{"compound": "BiPb2Sr", "space_group": "No. 123", "system": "ε_biax = +0.8% in the (110) plane", "method": "vdW-DF-C09", "Fermi velocity averaged over the Fermi surface [10⁵ m/s]": 6.347, "strain energy Es [meV per atom]": 1.027, "mean in-plane stress (negative in compression) [GPa]": 0.635}
{"compound": "TiSc2CaO6", "space_group": "No. 148", "method": "HSE06 hybrid DFT", "K0 [GPa]": 113}
{"compound": "Y2Si2Se7", "space_group": "No. 12", "method": "r2SCAN meta-GGA", "calculated minimum vertical band gap [eV]": 1.403}
{"compound": "lithium tetrafluoroaurate", "space_group": "No. 140", "method": "r2SCAN+D3(BJ)", "calculated VBM–CBM gap [eV]": 2.3}
{"compound": "Pd9MgZn2", "space_group": "P-3m1", "method": "r2SCAN meta-GGA", "average DOS within approximately ±0.4 eV of the Fermi level [states/eV per atom]": 0.821, "highest Gamma-point phonon wavenumber of the calculated cell [cm^-1]": 266.3, "ΔE_mix vs. Pm-3m Pd3Zn and Pm-3m Pd3Mg [meV per atom]": 2.671}
{"compound": "nickel(III) fluoride", "space_group": "No. 221", "method": "SevenNet-l3i5 (machine-learned potential)", "remark": "without LO-TO splitting", "highest optical phonon frequency at Γ [cm^-1]": 352}
{"compound": "Ga2S3", "space_group": "I41md", "method": "DD-r2SCANH", "calculated VBM–CBM gap [eV]": 4.5, "observed": "Ga2S3 (α, monoclinic, Cc): optical gap 3.44 eV"}
{"compound": "Ga3InN4", "space_group": "No. 38", "system": "ε_biax = +2% in the (001) plane", "method": "PET-OMAD-S (machine-learned potential)", "cell volume per atom [Å3/atom]": 13}
{"compound": "La2Pd2PBiO2", "space_group": "No. 99", "method": "r2SCAN meta-GGA", "cell volume per atom [Å3/atom]": 20}
{"compound": "SnSrSc2O6", "space_group": "No. 146", "method": "DFT-LDA", "effective mass of electrons [m_0]": 0.51}
{"compound": "chalcostibite CuSbS2", "space_group": "Pnma", "system": "-2.4% biaxial strain in the (001) plane", "method": "HSE06 hybrid DFT", "lowest Γ-point phonon frequency excluding acoustic modes (imaginary reported as negative) [cm^-1]": 32.84}
{"compound": "Ge6S2Se3Te", "space_group": "No. 10", "method": "HSE06 hybrid DFT", "calculated VBM–CBM gap [eV]": 0.2}